Calculated properties

We ran r²SCAN on aluminum titanium nitride (Al$_3$TiN$_4$) (space group #221) and found that its volume magnetization μ$_{0M}$ is 0.037 T and its spin polarisation at the Fermi level is 8 %. We ran r²SCAN on Sc$_4$Pd$_2$AgZn intermetallic (space group #166) and found that its λ at the reflectance dip is 480 nm and its dip reflectivity R$_{dip}$ is 26 %. When the 119Sn Mössbauer spectrum of Ba5Sn3 (space group I4/mcm) is calculated with r²SCAN, the average isomer shift relative to CaSnO$_3$ or SnO$_2$ is 1.93 mm/s. When LaPt$_4$Ga$_2$Al intermetallic (space group #166) is calculated with r²SCAN, the unscreened intraband plasma energy is 4.74 eV, the minimum unscreened plasma energy over polarizations is 2.77 eV, the lowest plasmon energy is 12.70 eV, the plasmonic figure of merit −ε′/ε″ at 633 nm is 0.56, the α$_s$ (opaque sample) is 35 % and the visible light transmission (VLT) through a 10 nm film is 29 %. We ran r2SCAN+rVV10 on lithium strontium yttrium selenide (LiSrYSe$_3$) (space group #12) and found that its NN Li–Se separation is 2.59 Å, its NN Y–Se separation is 2.83 Å and its NN Sr–Se separation is 3.08 Å. When C$_7$H$_5$N$_3$S$_2$ (space group #14) is calculated with r2SCAN+rVV10 shifted to the HSE06 gap, the direct absorption onset at α = 1 μm⁻¹ is 2.93 eV, the calculated absorption threshold measured from the band-gap energy is 0.12 eV, the direct absorption onset at α = 10 μm⁻¹ is 3.04 eV, the absorption coefficient at 589 nm from direct transitions is 0.00 per μm and the η$_{max}$ of an ideal 0.5 μm thick solar cell (direct transitions only) is 5.0 %. When Ag$_2$Zn$_8$Al$_3$ intermetallic (space group #10) is calculated with r²SCAN, the 4d-projected local density of states at the Fermi level per eV per silver atom is 0.034, the 3d-projected local density of states at the Fermi level per eV per zinc atom is 0.008 and the 3p-projected local density of states at the Fermi level per eV per aluminum atom is 0.33. We ran r²SCAN on Zr$_2$IrGa$_8$ intermetallic (space group #123) and found that its real relative permittivity (n² − k²) at 633 nm is -1.2 and its ε″(633 nm) is 20.